{"compound": "hydroxylated α-Al2O3(0001), with 15.3 bridging OH per nm²", "system": "band of the bend of OH bonded to two Al (mixed with the bend of CH bonded to two C; the 4th highest in wavenumber of 4 such; one mode per cell) at the reacting site after the step O-H* + Hf(MeCp)2Me(OMe) → O-Hf(MeCp)2(OMe)* + CH4, 1.4 nm² cell", "method": "r2SCAN+rVV10", "remark": "not checked against measurements; the product may have lower forms; less sure, as it couples to atoms that were held", "infrared intensity I_⊥ (per cell, field perpendicular to the surface plane) [km/mol]": 0.3}
{"compound": "N(CH3)2(ads) → CH3NCH2(ads) + H(ads) on Al3Ti(110) (Al termination, C precoverage 11.4 nm⁻²)", "system": "1.4 nm² surface supercell", "method": "RPBE//rev-vdW-DF2", "remark": "the surface itself rearranges; an adsorbed state may be short-lived; the barrier may be too high, as the path starts above the reactants' lowest state; may include a further rebuilding of the surface", "activation energy (E_a) relative to the adsorbed reactant state [eV]": 1.17}
{"compound": "clean aluminum (111) surface", "system": "ordered monolayer of the sulfonic acid C10H5F17O3S (R-SO3H → RSO3* + ½ H2, R = 1H,1H,2H,2H-perfluorodecyl), grafting density 3.63 molecules/nm², 1 per simulation cell", "method": "rev-vdW-DF2", "remark": "this kind of calculation missed its lab check; such tilts were far too large", "θ_tilt of the chains (vs surface normal) [deg]": 29}
{"compound": "fluorinated monoclinic HfO2(-111), with 18.3 F per nm²", "system": "one impact of a neutral 25 eV Ar atom, incident along the normal, on a line that passes 1.88 Å from F 1.8 Å above the top and 1.18 Å from F 1.2 Å above the top, slab at 0 K", "method": "r2SCAN molecular dynamics", "remark": "not checked against measurements; the total energy wasn't well conserved; one trajectory, not a mean", "kinetic energy of the scattered Ar [eV]": 1.07, "percentage of initial kinetic energy retained by the reflected argon [%]": 4.3}
{"compound": "cubic diamond (carbon)", "system": "substitutional S complexed with substitutional Si, charge -1, spin 1/2, about Cs symmetry, nucleus: C with 4 C at 1.51 to 1.55 Å, 5.3 Å from the atom with the most spin, mean of 2 alike", "method": "HSE06", "¹³C Fermi contact term a [MHz]": 21.4, "b(¹³C) (where A∥ = a + 2b) [MHz]": 1.04, "N↑ − N↓ in the atom's Voronoi cell [electrons]": 0.012, "s-orbital spin population in the atom's PAW sphere [electrons]": 0.003, "p-orbital spin population in the atom's PAW sphere [electrons]": 0.005}
{"compound": "vapor-phase ligand redistribution TaBr5 + Al(N(CH3)2)3 → Ta(N(CH3)2)Br4 + Al(N(CH3)2)2Br", "method": "r2SCAN-D4//ωB97X-D3(BJ)", "remark": "not checked against measurements", "298 K enthalpy of the transition structure for elementary step 2 of 2 on the singlet PES relative to infinitely separated reactants [kJ mol⁻¹]": -83.6}
{"compound": "transition state for N diffusion into the stepped Rh(211) surface", "system": "N coverage 1.4 atoms/nm², between the most stable surface site and the most stable subsurface site up to 2.15 Å deep", "method": "rev-vdW-DF2", "N height above the topmost atoms of the clean surface [angstrom]": -0.64, "d_min(N–Rh) [angstrom]": 1.81, "net Bader charge of N [e]": -0.72}
{"compound": "pristine Si(100) in the p(2×2) buckled-dimer reconstruction after an uptake of 5.1 Br atoms nm⁻²", "system": "recoil ejection of SiBr from the surface, outward momentum normal to the surface imparted to the entire SiBr moiety, attached via 3 Si–Si bonds with its Si lying 2.10 Å beneath the topmost atom, 1.18 nm² simulation cell, 0 K", "method": "r2SCAN molecular dynamics", "remark": "not checked against measurements", "estimated kinetic energy of outward center-of-mass motion of escaped SiBr for a recoil of 17.2 eV [eV]": 8.10, "estimated kinetic energy of outward center-of-mass motion of escaped SiBr for a recoil of 21.41 eV [eV]": 13.33}